Within OFR2, InGaAl2N3Sb in Pm (on the lattice of InGaAl2N3As) is found to have a D(E) averaged from about 0.2 eV below to about 0.2 eV above EF of 0.200 states/eV per atom.

Within LAK, P2RhRuSr in No. 119 is found to have a D(E) averaged from about 0.2 eV below to about 0.2 eV above EF of 0.293 states/eV per atom.

HfMoSe3Te in No. 156 was studied in r²SCAN+rVV10, where its D(E) averaged from about 0.2 eV below to about 0.2 eV above EF equals 0.284 states/eV per atom.

Rh7Ti in No. 225 was studied in optB88-vdW, where its D(E) averaged from about 0.2 eV below to about 0.2 eV above EF equals 0.913 states/eV per atom.

Within rev-vdW-DF2, Ge2LaMg in No. 123 (with the lattice vectors of MgLaSn2) is found to have a D(E) averaged from about 0.2 eV below to about 0.2 eV above EF of 0.586 states/eV per atom and a mean Fermi speed of 6.401 10⁵ m/s.

In4NiPd2 in No. 166 (with the lattice vectors of Pd2NiSn4) was studied in PBEsol, where its D(E) averaged from about 0.2 eV below to about 0.2 eV above EF equals 0.515 states/eV per atom.

Hf2PbC in P63/mmc (-0.75% biaxial strain in the (0001) plane) was studied in N12, where its D(E) averaged from about 0.2 eV below to about 0.2 eV above EF equals 0.402 states/eV per atom, its strain-induced change in total energy equals 1.864 meV per atom and its avg. in-plane stress (+ = tension) equals -2.072 GPa.

MoTa2W in No. 225 was studied in OFR2, where its D(E) averaged from about 0.2 eV below to about 0.2 eV above EF equals 0.710 states/eV per atom and its mean Fermi speed equals 6.812 10⁵ m/s.

Within LDA (VWN), AlPtNiZn in I-4m2 is found to have a D(E) averaged from about 0.2 eV below to about 0.2 eV above EF of 0.342 states/eV per atom and a mean Fermi speed of 7.122 10⁵ m/s.

Cu5Rh in No. 65 was studied in HSE12s, where its D(E) averaged from about 0.2 eV below to about 0.2 eV above EF equals 0.259 states/eV per atom, its arithmetic mean of the Voigt and Reuss shear moduli equals 46.29 GPa, its modulus of elasticity (Hill average) equals 124.9 GPa, its Hill-averaged Poisson ratio equals 0.349, its longitudinal acoustic velocity (polycrystalline average) equals 4.608 km s⁻¹ and its transverse acoustic velocity vT in polycrystalline form equals 2.218 km s⁻¹.

Within HSE06, PtCd5 in P-62m (on the lattice of PtAg5) is found to have a D(E) averaged from about 0.2 eV below to about 0.2 eV above EF of 0.227 states/eV per atom.

AlB2-type B2Mg was studied in PBEsol, where its D(E) averaged from about 0.2 eV below to about 0.2 eV above EF equals 0.232 states/eV per atom and its mean Fermi speed equals 8.435 10⁵ m/s.

Within HSE06, Heusler Cu2InSc ((001)-plane biaxial strain: -2%) is found to have a D(E) averaged from about 0.2 eV below to about 0.2 eV above EF of 0.279 states/eV per atom, a mean Fermi speed of 7.316 10⁵ m/s, a strain-induced change in total energy of 5.288 meV per atom and an avg. in-plane stress (+ = tension) of -2.543 GPa.

Within HSE06, PdRhV6 in No. 200 is found to have a D(E) averaged from about 0.2 eV below to about 0.2 eV above EF of 0.888 states/eV per atom.

Within PBEsol, MoNi3Zn2 in No. 123 is found to have a D(E) averaged from about 0.2 eV below to about 0.2 eV above EF of 0.556 states/eV per atom, an arithmetic mean of the Voigt and Reuss shear moduli of 89.74 GPa, a modulus of elasticity (Hill average) of 233.8 GPa, an elastic stiffness constant C11 of 332.9 GPa, an elastic stiffness constant C12 of 108.2 GPa and an elastic stiffness constant C13 of 165.3 GPa.

Within rMGGAC, NbMoSeTe3 in P3m1 (remark: doubtful: the run may have ended in a false, metastable or unconverged electronic or spin state) is found to have a D(E) averaged from about 0.2 eV below to about 0.2 eV above EF of 0.571 states/eV per atom and a highest spin moment of any atom of 0.001 Bohr magnetons.

Within r²SCAN-L, Rh2Ta in No. 65 ((001)-plane biaxial strain: +1.6%) is found to have a D(E) averaged from about 0.2 eV below to about 0.2 eV above EF of 0.482 states/eV per atom, a strain-induced change in total energy of 7.728 meV per atom and an avg. in-plane stress (+ = tension) of 5.322 GPa.

Ge5Pb2Sn in No. 160 was studied in optB88-vdW, where its D(E) averaged from about 0.2 eV below to about 0.2 eV above EF equals 0.328 states/eV per atom.

AgRh in No. 164 was studied in r²SCAN, where its D(E) averaged from about 0.2 eV below to about 0.2 eV above EF equals 1.054 states/eV per atom, its mean Fermi speed equals 3.556 10⁵ m/s, its Drude ħω_p (rms average over x, y and z) equals 5.905 eV, its in-plane Drude plasma frequency equals 6.248 eV, its c-axis Drude plasma frequency equals 5.150 eV and its ρ × λ (directional average) equals 8.461 10⁻¹⁶ Ω m².

Within LAK, AuSn in No. 187 is found to have a D(E) averaged from about 0.2 eV below to about 0.2 eV above EF of 0.432 states/eV per atom and a mean Fermi speed of 10.82 10⁵ m/s.

Within PBEsol, CoIrMgZr in No. 216 is found to have a D(E) averaged from about 0.2 eV below to about 0.2 eV above EF of 0.343 states/eV per atom, a mean Fermi speed of 3.382 10⁵ m/s, an arithmetic mean of the Voigt and Reuss shear moduli of 74.67 GPa, a modulus of elasticity (Hill average) of 195.2 GPa, an elastic stiffness constant C11 of 243.1 GPa and an elastic stiffness constant C12 of 131.6 GPa.

CMo2N3Nb2 in No. 6 was studied in PBEsol, where its D(E) averaged from about 0.2 eV below to about 0.2 eV above EF equals 0.254 states/eV per atom, its arithmetic mean of the Voigt and Reuss shear moduli equals 234.5 GPa, its modulus of elasticity (Hill average) equals 576.4 GPa, its Hill-averaged Poisson ratio equals 0.229, its longitudinal acoustic velocity (polycrystalline average) equals 8.780 km s⁻¹ and its transverse acoustic velocity vT in polycrystalline form equals 5.204 km s⁻¹.

Within HSE12s, A15 GeV3 is found to have a D(E) averaged from about 0.2 eV below to about 0.2 eV above EF of 1.018 states/eV per atom.

BaPdSrZn in No. 160 was studied in r²SCAN+SOC, where its D(E) averaged from about 0.2 eV below to about 0.2 eV above EF equals 0.662 states/eV per atom.

Within rev-vdW-DF2, Sc2AgSn in Fm-3m is found to have a D(E) averaged from about 0.2 eV below to about 0.2 eV above EF of 1.093 states/eV per atom and a mean Fermi speed of 1.848 10⁵ m/s.

Within WC, AuGeHf4N2 in No. 187 is found to have a D(E) averaged from about 0.2 eV below to about 0.2 eV above EF of 0.360 states/eV per atom.

Within vdW-DF3-opt1, Si2W in No. 70 is found to have a D(E) averaged from about 0.2 eV below to about 0.2 eV above EF of 0.333 states/eV per atom.

CaCu2Sn2 in C2/m (-1.5% uniaxial strain along [001]) was studied in LDA, where its D(E) averaged from about 0.2 eV below to about 0.2 eV above EF equals 0.373 states/eV per atom.

Within PBEsol, Au2PtY in No. 139 is found to have a D(E) averaged from about 0.2 eV below to about 0.2 eV above EF of 0.356 states/eV per atom, a mean Fermi speed of 6.040 10⁵ m/s, an arithmetic mean of the Voigt and Reuss shear moduli of 36.71 GPa, a modulus of elasticity (Hill average) of 101.8 GPa, an elastic stiffness constant C11 of 186.9 GPa and an elastic stiffness constant C12 of 134.1 GPa.

TaW5Rh2 in P-4m2 was studied in PBEsol, where its D(E) averaged from about 0.2 eV below to about 0.2 eV above EF equals 1.099 states/eV per atom, its arithmetic mean of the Voigt and Reuss shear moduli equals 123.8 GPa, its modulus of elasticity (Hill average) equals 326.3 GPa, its elastic stiffness constant C11 equals 591.4 GPa, its elastic stiffness constant C12 equals 161.5 GPa and its elastic stiffness constant C13 equals 158.8 GPa.

Within SCAN, HfMoP4Ta2 in No. 25 is found to have a D(E) averaged from about 0.2 eV below to about 0.2 eV above EF of 0.216 states/eV per atom.

Within HSE06, CaCuIrZn in No. 160 is found to have a D(E) averaged from about 0.2 eV below to about 0.2 eV above EF of 0.344 states/eV per atom and a mean Fermi speed of 6.437 10⁵ m/s.